Relaxed structures from a DFT study of Ge on Si's site near the interface of pseudomorphic Si0.75Ge0.25 on Si(001)

They can include metastable forms and reference structures, such as a clean host or a free molecule. Learned potentials proposed many of the starting structures, and made any amorphous part.

A periodic cell (Ge31Si209), relaxed in HSE06:
240
Lattice="12.174 0 0 0 12.174 0 0 0 32.9198" pbc="T T T"
Si 7.914 0.599 0.687
Si 11.563 1.855 0.692
Si 3.037 3.032 0.71
Si 6.679 4.289 0.689
Ge 10.344 5.475 0.715
Si 1.83 6.684 0.708
Si 5.468 7.927 0.706
Ge 9.12 9.136 0.714
Ge 0.63 10.308 0.69
Si 4.269 11.566 0.715
Ge 0.013 0.026 2.087
Si 3.659 1.216 2.08
Ge 7.31 2.444 2.083
Si 10.97 3.632 2.107
Si 2.405 4.85 2.06
Si 6.106 6.111 2.054
Si 9.752 7.31 2.121
Si 1.231 8.478 2.108
Si 4.856 9.739 2.087
Si 8.469 10.98 2.088
Ge 4.248 5.497 3.438
Si 7.911 6.711 3.436
Si 1.865 0.611 3.468
Si 5.468 1.796 3.462
Si 9.164 3.03 3.478
Si 0.603 4.276 3.46
Si 11.582 7.894 3.477
Si 3.039 9.136 3.466
Si 6.668 10.354 3.461
Ge 10.305 11.569 3.498
Si 6.088 0.004 4.84
Si 3.61 7.32 4.841
Si 7.294 8.517 4.789
Si 10.974 9.709 4.829
Si 2.468 10.975 4.824
Si 9.719 1.246 4.897
Ge 1.209 2.435 4.871
Ge 4.869 3.626 4.878
Ge 8.533 4.88 4.855
Si 0.005 6.077 4.857
Si 7.886 0.643 6.224
Si 1.822 6.682 6.226
Ge 5.479 7.883 6.206
Ge 9.135 9.078 6.203
Ge 0.621 10.369 6.224
Si 4.261 11.618 6.201
Si 11.533 1.827 6.274
Si 3.029 3.05 6.288
Si 6.708 4.252 6.265
Si 10.384 5.464 6.254
Si 0 0.03 7.646
Si 3.656 1.226 7.622
Si 7.303 2.44 7.623
Si 10.958 3.651 7.642
Si 2.428 4.878 7.626
Si 6.079 6.051 7.627
Si 9.721 7.246 7.62
Si 1.208 8.498 7.583
Ge 4.882 9.788 7.6
Ge 8.54 10.977 7.614
Si 1.834 0.632 8.991
Si 5.476 1.856 8.982
Si 9.125 3.03 8.998
Si 0.613 4.267 9.003
Si 4.261 5.443 8.99
Si 7.903 6.646 8.976
Ge 11.554 7.916 9.005
Ge 3.005 9.144 9.002
Si 6.712 10.356 9.003
Si 10.377 11.576 9.027
Ge 6.118 0.029 10.379
Si 9.732 1.213 10.369
Si 1.254 2.454 10.36
Si 4.866 3.645 10.384
Si 8.484 4.843 10.355
Si 0.026 6.076 10.387
Ge 3.659 7.267 10.411
Ge 7.315 8.502 10.378
Si 10.953 9.763 10.414
Si 2.375 10.988 10.375
Ge 11.591 1.796 11.747
Ge 10.318 5.51 11.736
Si 7.953 0.629 11.79
Si 3.044 3.056 11.76
Si 6.686 4.257 11.754
Si 1.808 6.672 11.796
Si 5.499 7.872 11.797
Si 9.137 9.162 11.781
Si 0.607 10.342 11.771
Ge 4.22 11.579 11.764
Si 3.609 1.242 13.149
Si 7.322 2.455 13.127
Si 9.695 7.339 13.143
Si 1.239 8.525 13.126
Ge 10.956 3.659 13.178
Si 2.448 4.864 13.152
Si 6.095 6.061 13.16
Ge 4.879 9.712 13.186
Si 8.529 10.972 13.155
Si 0.01 12.132 13.165
Si 1.827 0.572 14.519
Ge 5.475 1.831 14.526
Si 9.091 3.075 14.539
Si 0.649 4.257 14.524
Si 4.264 5.479 14.528
Si 7.904 6.703 14.529
Ge 11.553 7.947 14.512
Si 10.352 11.555 14.519
Si 3.018 9.104 14.555
Si 6.732 10.359 14.553
Ge 9.715 1.22 15.91
Ge 1.23 2.416 15.92
Si 4.873 3.684 15.922
Si 8.512 4.89 15.908
Ge 0.019 6.072 15.931
Si 3.658 7.294 15.908
Si 7.313 8.524 15.905
Si 10.944 9.773 15.926
Si 2.43 10.941 15.903
Si 6.082 12.152 15.924
Si 7.875 0.596 17.304
Si 11.555 1.827 17.314
Si 3.078 3.055 17.299
Si 6.699 4.275 17.277
Si 10.324 5.466 17.296
Si 1.865 6.702 17.309
Si 5.483 7.919 17.265
Si 9.128 9.13 17.279
Si 0.606 10.358 17.277
Si 4.25 11.554 17.272
Si 3.663 1.215 18.64
Si 7.296 2.442 18.644
Si 6.09 6.097 18.639
Si 9.739 7.306 18.644
Si 1.222 8.532 18.642
Si 4.866 9.736 18.639
Si 8.51 10.949 18.649
Si 10.945 3.651 18.659
Si 2.446 4.869 18.661
Si 12.172 12.172 18.654
Si 1.831 0.616 20
Si 5.479 1.825 20.01
Si 9.121 3.041 20.013
Si 0.606 4.261 20.005
Si 4.274 5.48 20.009
Si 7.912 6.702 20.006
Si 11.569 7.914 20.001
Si 3.044 9.135 20.007
Si 6.688 10.342 20.009
Si 10.339 11.563 20.004
Si 9.735 1.215 21.369
Si 1.217 2.437 21.366
Si 4.872 3.652 21.371
Si 8.517 4.873 21.367
Si 12.172 6.086 21.361
Si 3.657 7.305 21.363
Si 7.301 8.521 21.373
Si 10.95 9.74 21.36
Si 2.44 10.967 21.361
Si 6.088 12.172 21.369
Si 7.913 0.605 22.731
Si 11.562 1.832 22.725
Si 3.044 3.041 22.727
Si 6.696 4.26 22.731
Si 10.346 5.482 22.726
Si 1.835 6.671 22.708
Si 5.476 7.912 22.733
Si 9.129 9.131 22.73
Si 0.599 10.378 22.704
Si 4.262 11.566 22.73
Si 12.171 0.011 24.087
Si 3.653 1.217 24.088
Si 7.305 2.433 24.089
Si 10.953 3.657 24.087
Si 2.434 4.863 24.088
Si 6.082 6.084 24.091
Si 9.729 7.302 24.09
Ge 1.216 8.525 24.089
Si 4.879 9.743 24.09
Si 8.526 10.958 24.093
Si 1.826 0.612 25.448
Si 5.478 1.826 25.448
Si 9.13 3.042 25.449
Si 0.605 4.263 25.448
Si 4.256 5.478 25.449
Si 7.907 6.692 25.451
Si 11.535 7.905 25.471
Si 3.071 9.143 25.469
Si 6.701 10.349 25.451
Si 10.35 11.568 25.452
Si 6.085 0.001 26.81
Si 9.74 1.219 26.814
Si 1.216 2.438 26.81
Si 4.868 3.652 26.808
Si 8.518 4.865 26.811
Si 12.168 6.083 26.818
Si 3.656 7.304 26.812
Si 7.306 8.52 26.81
Si 10.951 9.743 26.818
Si 2.438 10.966 26.815
Si 7.909 0.609 28.17
Si 11.567 1.83 28.173
Si 3.044 3.046 28.169
Si 6.691 4.257 28.171
Si 10.341 5.47 28.174
Si 1.826 6.7 28.168
Si 5.481 7.908 28.169
Si 9.126 9.134 28.176
Si 0.611 10.349 28.169
Si 4.261 11.572 28.176
Si 0.005 0.002 29.528
Si 3.653 1.225 29.536
Si 7.298 2.432 29.534
Si 10.954 3.651 29.541
Si 2.436 4.874 29.527
Si 6.08 6.083 29.531
Si 9.732 7.3 29.527
Si 1.221 8.525 29.53
Si 4.872 9.736 29.523
Si 8.517 10.961 29.535
Si 1.828 0.61 30.894
Si 5.474 1.829 30.904
Si 9.123 3.038 30.894
Si 0.616 4.265 30.891
Si 4.255 5.481 30.898
Si 7.903 6.696 30.885
Si 11.563 7.908 30.877
Si 3.054 9.126 30.888
Si 6.688 10.351 30.89
Si 10.351 11.574 30.885
Si 8.494 4.866 32.238
Si 0.02 6.098 32.245
Si 7.273 8.515 32.242
Si 10.953 9.735 32.218
Si 2.474 10.961 32.239
Si 9.742 1.217 32.26
Si 1.22 2.438 32.254
Si 4.856 3.655 32.264
Si 3.649 7.305 32.266
Si 6.085 12.172 32.26

A periodic cell (Ge61Si419), relaxed in HSE06:
480
Lattice="12.174 12.174 0 -12.174 12.174 0 0 0 32.9198" pbc="T T T"
Si -0.61 1.855 0.691
Ge -1.83 5.474 0.714
Si 1.83 6.683 0.707
Si -6.705 7.927 0.705
Si 5.468 7.927 0.705
Ge -3.053 9.135 0.713
Ge 9.12 9.135 0.713
Ge 0.63 10.308 0.689
Si -7.904 11.565 0.714
Si 4.269 11.566 0.715
Si -4.26 12.773 0.686
Si 7.914 12.773 0.685
Si -0.61 14.029 0.691
Si -9.137 15.205 0.71
Si 3.037 15.205 0.71
Si -5.495 16.463 0.689
Si 6.679 16.462 0.688
Ge -1.831 17.649 0.714
Si 1.83 18.858 0.707
Ge 0.63 22.482 0.689
Ge 0.013 0.026 2.087
Si -1.204 3.632 2.106
Si 2.405 4.849 2.059
Si -6.068 6.11 2.053
Si 6.106 6.111 2.053
Si -2.422 7.31 2.12
Si 1.231 8.478 2.108
Si -7.318 9.739 2.086
Si 4.856 9.739 2.087
Si -3.704 10.979 2.088
Si 8.47 10.98 2.087
Ge 0.013 12.2 2.087
Si -8.515 13.389 2.079
Si 3.659 13.39 2.08
Ge -4.864 14.618 2.082
Ge 7.31 14.618 2.082
Si -1.205 15.806 2.105
Si 2.405 17.023 2.059
Si -2.422 19.484 2.12
Si 1.231 20.652 2.108
Ge 4.248 5.497 3.438
Si -4.263 6.711 3.436
Ge 4.249 17.671 3.437
Si -4.263 18.885 3.436
Si -3.01 3.029 3.478
Si 0.603 4.276 3.46
Si -0.592 7.893 3.477
Si -9.134 9.136 3.466
Si 3.04 9.136 3.466
Si -5.505 10.353 3.461
Si 6.669 10.354 3.461
Ge -1.869 11.569 3.498
Ge 10.305 11.569 3.498
Si -10.309 12.785 3.467
Si 1.865 12.785 3.468
Si -6.705 13.97 3.461
Si 5.469 13.97 3.461
Si -3.01 15.204 3.478
Si 0.603 16.45 3.46
Si -0.592 20.067 3.477
Si 3.61 7.32 4.841
Si -4.879 8.517 4.788
Si 7.295 8.517 4.788
Si -1.2 9.708 4.829
Si -9.706 10.975 4.824
Si 2.468 10.975 4.824
Si -6.086 12.177 4.839
Si 6.088 12.177 4.839
Si 3.61 19.494 4.841
Si -1.2 21.882 4.828
Ge 1.209 2.435 4.871
Ge -3.641 4.879 4.854
Si 0.005 6.077 4.857
Si -2.455 13.42 4.897
Si 9.719 13.419 4.896
Ge 1.209 14.609 4.871
Ge -7.305 15.8 4.878
Ge 4.869 15.8 4.878
Ge -3.641 17.054 4.854
Si 0.005 18.251 4.857
Si 1.822 6.682 6.226
Ge -6.694 7.883 6.206
Ge 5.48 7.884 6.205
Ge -3.039 9.078 6.203
Ge 0.621 10.369 6.224
Si -7.913 11.618 6.201
Si 4.261 11.618 6.201
Si -4.288 12.816 6.224
Si 7.886 12.816 6.224
Si 1.822 18.856 6.226
Ge -3.039 21.252 6.203
Ge 0.621 22.543 6.224
Si -0.641 1.826 6.274
Si 3.03 3.05 6.288
Si -1.79 5.464 6.254
Si -0.641 14 6.274
Si 3.03 15.224 6.288
Si -5.466 16.426 6.266
Si 6.708 16.426 6.266
Si -1.789 17.638 6.254
Si 0 0.029 7.646
Si -1.216 3.651 7.642
Si 2.429 4.878 7.626
Si -2.452 7.246 7.62
Si 1.208 8.498 7.583
Ge -7.292 9.787 7.6
Ge 4.882 9.787 7.6
Ge -3.634 10.976 7.614
Ge 8.54 10.976 7.614
Si 0 12.203 7.646
Si -8.518 13.399 7.622
Si 3.656 13.399 7.622
Si -4.871 14.614 7.623
Si 7.303 14.614 7.622
Si -1.216 15.825 7.642
Si 2.428 17.052 7.626
Si -6.094 18.225 7.627
Si 6.079 18.225 7.627
Si -2.452 19.42 7.62
Si 1.208 20.672 7.583
Si 0.614 4.267 9.004
Si 4.261 5.443 8.991
Si -4.271 6.646 8.976
Ge -0.619 7.916 9.005
Ge 3.005 9.144 9.003
Si -5.462 10.356 9.004
Si 6.712 10.356 9.004
Si -1.797 11.576 9.027
Si 10.377 11.576 9.027
Si -10.34 12.805 8.992
Si 1.834 12.806 8.992
Si -6.697 14.029 8.982
Si 5.477 14.029 8.982
Si -3.049 15.204 8.999
Si 9.125 15.204 8.999
Si 0.614 16.441 9.004
Si 4.261 17.617 8.991
Si -4.27 18.82 8.976
Ge -0.619 20.09 9.005
Ge 3.005 21.318 9.003
Si 1.255 2.454 10.36
Si -3.69 4.842 10.355
Si 0.027 6.076 10.387
Ge 3.659 7.268 10.411
Ge -4.859 8.502 10.379
Ge 7.316 8.502 10.379
Si -1.221 9.763 10.414
Si -9.799 10.988 10.376
Si 2.375 10.988 10.375
Ge -6.056 12.202 10.38
Ge 6.118 12.202 10.38
Si -2.442 13.386 10.37
Si 9.732 13.386 10.37
Si 1.254 14.628 10.36
Si -7.308 15.819 10.384
Si 4.866 15.819 10.384
Si -3.69 17.016 10.356
Si 0.027 18.25 10.387
Ge 3.659 19.441 10.411
Si -1.221 21.937 10.415
Ge -0.582 1.796 11.747
Ge -1.856 5.509 11.737
Ge -0.583 13.97 11.748
Ge -1.856 17.683 11.737
Si 3.045 3.056 11.762
Si 1.808 6.672 11.797
Si -6.675 7.871 11.799
Si 5.5 7.872 11.798
Si -3.037 9.162 11.782
Si 9.137 9.162 11.782
Si 0.607 10.342 11.772
Ge -7.954 11.579 11.765
Ge 4.22 11.579 11.765
Si -4.221 12.803 11.791
Si 7.953 12.803 11.791
Si 3.044 15.23 11.761
Si -5.487 16.43 11.755
Si 6.687 16.43 11.755
Si 1.808 18.846 11.797
Si 0.607 22.516 11.772
Si -2.479 7.339 13.143
Si 1.239 8.524 13.126
Si 3.609 13.416 13.149
Si -4.852 14.629 13.128
Si 7.322 14.629 13.128
Si -2.479 19.513 13.143
Si 1.239 20.698 13.126
Ge -1.218 3.659 13.178
Si 2.448 4.864 13.152
Ge -7.295 9.712 13.187
Ge 4.879 9.712 13.187
Si -3.645 10.971 13.156
Si 8.529 10.972 13.156
Si 0.01 12.132 13.166
Si -8.565 13.416 13.15
Ge -1.218 15.833 13.179
Si 2.448 17.038 13.152
Si -6.078 18.235 13.161
Si 6.095 18.234 13.161
Si 0.011 24.306 13.166
Si 0.649 4.257 14.525
Si 4.264 5.478 14.529
Si -4.269 6.703 14.53
Ge -0.621 7.946 14.513
Si -1.821 11.555 14.52
Si 10.353 11.556 14.521
Si -10.346 12.746 14.521
Si 1.827 12.745 14.521
Ge -6.698 14.005 14.528
Ge 5.475 14.005 14.527
Si -3.083 15.248 14.541
Si 9.091 15.248 14.54
Si 0.649 16.431 14.526
Si 4.263 17.651 14.53
Si -4.27 18.877 14.53
Ge -0.62 20.12 14.513
Si 3.018 9.104 14.556
Si -5.441 10.359 14.554
Si 6.732 10.359 14.554
Si 3.018 21.278 14.556
Ge 1.231 2.416 15.921
Si -3.662 4.89 15.909
Ge 0.019 6.072 15.932
Si 3.658 7.294 15.909
Si -4.861 8.524 15.906
Si 7.313 8.523 15.906
Si -1.23 9.772 15.927
Si -9.743 10.941 15.904
Si 2.431 10.941 15.904
Si -6.09 12.152 15.926
Si 6.083 12.152 15.925
Ge -2.458 13.394 15.912
Ge 9.716 13.396 15.912
Ge 1.23 14.589 15.921
Si -7.301 15.857 15.923
Si 4.872 15.856 15.924
Si -3.663 17.064 15.91
Ge 0.019 18.246 15.932
Si 3.658 19.467 15.909
Si -1.23 21.946 15.927
Si -0.618 1.829 17.317
Si -1.85 5.466 17.297
Si 1.865 6.702 17.31
Si -6.691 7.919 17.266
Si 5.483 7.918 17.267
Si -3.046 9.13 17.281
Si 9.128 9.13 17.28
Si 0.606 10.358 17.278
Si -7.923 11.554 17.273
Si 4.251 11.554 17.273
Si -4.297 12.769 17.308
Si 7.876 12.77 17.305
Si -0.619 14 17.316
Si -9.096 15.229 17.301
Si 3.077 15.227 17.302
Si -5.477 16.45 17.281
Si 6.698 16.449 17.278
Si -1.85 17.639 17.297
Si 1.865 18.875 17.31
Si 0.606 22.532 17.278
Si -6.084 6.096 18.639
Si 6.087 6.098 18.643
Si -2.435 7.306 18.645
Si 1.222 8.532 18.644
Si -7.307 9.736 18.639
Si 4.867 9.735 18.639
Si 8.511 10.948 18.65
Si -8.511 13.388 18.641
Si 3.662 13.385 18.644
Si -4.878 14.616 18.645
Si 7.296 14.616 18.645
Si -2.435 19.48 18.645
Si 1.222 20.706 18.643
Si -1.227 3.654 18.663
Si 2.445 4.869 18.663
Si -3.661 10.947 18.654
Si -0.001 12.171 18.656
Si 12.173 12.173 18.655
Si -1.229 15.825 18.66
Si 2.446 17.042 18.662
Si 0.608 4.266 20.011
Si 4.27 5.483 20.015
Si -4.262 6.702 20.007
Si -0.605 7.914 20.002
Si -9.13 9.136 20.008
Si 3.044 9.135 20.009
Si -5.486 10.342 20.011
Si 6.688 10.342 20.01
Si -1.831 11.56 20.01
Si 10.339 11.563 20.005
Si -10.342 12.791 20.001
Si 1.83 12.785 20.006
Si -6.695 14 20.012
Si 5.479 13.999 20.012
Si -3.053 15.214 20.014
Si 9.121 15.215 20.014
Si 0.606 16.434 20.006
Si 4.274 17.654 20.01
Si -4.262 18.875 20.008
Si -0.605 20.087 20.002
Si 1.217 2.438 21.367
Si -3.657 4.873 21.368
Si 0.001 6.092 21.369
Si 3.652 7.308 21.37
Si -4.873 8.521 21.373
Si 7.301 8.521 21.373
Si -1.218 9.736 21.368
Si -9.734 10.968 21.362
Si 2.438 10.96 21.369
Si -6.086 12.173 21.369
Si 6.089 12.172 21.369
Si -2.439 13.387 21.37
Si 9.735 13.388 21.369
Si 1.217 14.609 21.367
Si -7.303 15.827 21.372
Si 4.872 15.826 21.371
Si -3.656 17.046 21.368
Si -0.001 18.258 21.362
Si 3.658 19.479 21.364
Si -1.224 21.913 21.361
Si -0.612 1.832 22.726
Si 3.042 3.047 22.729
Si -1.828 5.482 22.726
Si 1.825 6.699 22.73
Si -6.697 7.913 22.733
Si 5.476 7.913 22.733
Si -3.044 9.13 22.73
Si 9.129 9.13 22.731
Si 0.609 10.349 22.726
Si -7.913 11.569 22.731
Si 4.262 11.566 22.73
Si -4.261 12.779 22.732
Si 7.913 12.778 22.732
Si -0.61 13.999 22.727
Si 3.044 15.215 22.728
Si -5.478 16.434 22.732
Si 6.696 16.434 22.732
Si -1.827 17.652 22.727
Si 1.835 18.844 22.709
Si 0.599 22.552 22.705
Si -0.004 0.01 24.087
Si -1.22 3.656 24.087
Si 2.431 4.872 24.089
Si -6.088 6.086 24.091
Si 6.082 6.085 24.091
Si -2.436 7.305 24.089
Si 1.216 8.525 24.089
Si -7.296 9.744 24.09
Si 4.87 9.74 24.09
Si -3.648 10.957 24.093
Si 8.522 10.955 24.093
Si 0 12.175 24.088
Si -8.523 13.395 24.088
Si 3.653 13.391 24.088
Si -4.869 14.607 24.09
Si 7.305 14.607 24.089
Si -1.219 15.826 24.087
Si 2.436 17.037 24.088
Si -2.445 19.474 24.09
Ge 1.216 20.699 24.089
Si -3.044 3.042 25.449
Si 0.606 4.263 25.449
Si 4.256 5.477 25.449
Si -0.61 7.914 25.45
Si 3.042 9.134 25.448
Si -10.349 12.786 25.448
Si 1.825 12.786 25.448
Si -6.696 14 25.448
Si 5.478 14 25.448
Si -3.044 15.215 25.45
Si 0.606 16.437 25.448
Si 4.26 17.652 25.448
Si -4.26 6.694 25.45
Si -9.103 9.143 25.47
Si -5.473 10.349 25.452
Si 6.694 10.347 25.451
Si -1.823 11.567 25.452
Si 10.348 11.566 25.451
Si -4.267 18.865 25.451
Si -0.639 20.078 25.471
Si 1.216 2.438 26.809
Si -3.655 4.866 26.81
Si -0.003 6.088 26.811
Si 3.65 7.306 26.805
Si -4.867 8.52 26.809
Si 7.305 8.52 26.809
Si -1.217 9.74 26.811
Si -9.736 10.966 26.814
Si 2.435 10.96 26.808
Si -6.089 12.175 26.81
Si 6.084 12.174 26.809
Si -2.434 13.393 26.814
Si 9.739 13.392 26.813
Si 1.217 14.612 26.809
Si -7.306 15.825 26.808
Si 4.869 15.826 26.807
Si -3.656 17.039 26.811
Si -0.006 18.256 26.817
Si 3.657 19.478 26.812
Si -1.224 21.916 26.817
Si -0.607 1.83 28.173
Si 3.044 3.046 28.169
Si -1.83 5.474 28.169
Si 1.826 6.699 28.168
Si -6.691 7.908 28.169
Si 5.477 7.91 28.164
Si -3.043 9.132 28.171
Si 9.125 9.134 28.176
Si 0.611 10.35 28.168
Si -7.913 11.572 28.176
Si 4.258 11.567 28.171
Si -4.264 12.783 28.17
Si 7.909 12.783 28.17
Si -0.607 14.004 28.173
Si 3.045 15.22 28.169
Si -5.483 16.431 28.171
Si 6.692 16.431 28.171
Si -1.832 17.644 28.174
Si 1.826 18.873 28.168
Si 0.611 22.523 28.168
Si -1.218 3.653 29.537
Si 2.436 4.874 29.527
Si 6.078 6.084 29.527
Si -2.44 7.301 29.525
Si 1.221 8.525 29.528
Si -7.301 9.735 29.522
Si 4.871 9.735 29.521
Si -3.654 10.96 29.531
Si 8.517 10.961 29.535
Si -12.169 12.176 29.527
Si 0.005 12.176 29.527
Si -8.521 13.398 29.536
Si 3.652 13.396 29.532
Si -4.876 14.605 29.533
Si 7.298 14.605 29.532
Si -1.219 15.825 29.541
Si 2.436 17.048 29.527
Si 6.081 18.256 29.53
Si -2.442 19.474 29.526
Si 1.221 20.699 29.529
Si 0.616 4.265 30.89
Si 4.255 5.48 30.898
Si -4.27 6.696 30.884
Si -0.61 7.908 30.876
Si -9.119 9.125 30.888
Si 3.054 9.126 30.888
Si -5.483 10.35 30.888
Si 6.688 10.35 30.889
Si -1.823 11.574 30.884
Si 10.351 11.574 30.884
Si -10.346 12.784 30.893
Si 1.828 12.784 30.893
Si -6.7 14.003 30.904
Si 5.473 14.001 30.901
Si -3.051 15.212 30.894
Si 9.124 15.213 30.891
Si 0.616 16.439 30.891
Si 4.256 17.654 30.898
Si -4.273 18.87 30.883
Si -0.611 20.082 30.876
Si -3.679 4.866 32.237
Si 0.02 6.098 32.243
Si -4.9 8.515 32.24
Si 7.273 8.515 32.24
Si -1.221 9.735 32.218
Si -9.699 10.961 32.238
Si 2.475 10.961 32.238
Si -3.681 17.04 32.236
Si 0.02 18.272 32.244
Si -1.221 21.909 32.218
Si 1.22 2.438 32.253
Si 3.649 7.305 32.265
Si -6.088 12.171 32.258
Si 6.084 12.172 32.258
Si -2.432 13.391 32.259
Si 9.743 13.392 32.258
Si 1.22 14.612 32.253
Si -7.318 15.829 32.264
Si 4.855 15.828 32.263
Si 3.65 19.478 32.265
